Crystal	Symmetry	Case	Theory	Remark	Result
Y<sub>3</sub>Ag<sub>3</sub>SnSe<sub>8</sub>	R-3m	point defect Cd<sub>Ag</sub>, 1 of 6 replaced	PET-OMAD-S+D3(BJ) (machine-learned potential)	-	substitution energy -0.81 eV
ZrTa<sub>2</sub>Ir<sub>2</sub>Ga<sub>2</sub>(10-11) surface	R-3m	3.7 Å thick layer	r²SCAN+SOC	doubtful: it includes the strain energy of another functional's geometry	surface energy 2.24 J/m2
In2TeS	-	sheet	r²SCAN+rVV10	doubtful	ionization potential 5.88 eV
Ta<sub>2</sub>WSi<sub>2</sub>	P4/mbm	point defect v<sub>Ta</sub> (q = 0), supercell size: 30 atoms, reference: pure elements	r²SCAN+SOC	-	formation energy 1.75 eV
Co<sub>2</sub>AlSi<sub>2</sub>	P-3m1	point defect Ga<sub>Co</sub>, 1 of 12 replaced	BLYP	doubtful: it includes the strain energy of another functional's geometry	substitution energy 2.58 eV
HfCo<sub>4</sub>As<sub>2</sub>	P4<sub>2</sub>/mnm	-	GGA-PBEsol	-	elastic constant C13 149.0 GPa; elastic constant C33 352.4 GPa; elastic constant C44 100.2 GPa; largest spin moment on one atom 0.568 μB; Poisson's ratio (Hill average) 0.316; longitudinal speed of sound in a polycrystal 5.536 km/s
AuCu3	P63/mmc	-	N12	-	density of states within about 0.4 eV of the Fermi level 0.305 states/eV per atom
In<sub>3</sub>GaNAs<sub>3</sub>	P1	-	r²SCAN-L	-	density of states within about 0.4 eV of the Fermi level 0.098 states/eV per atom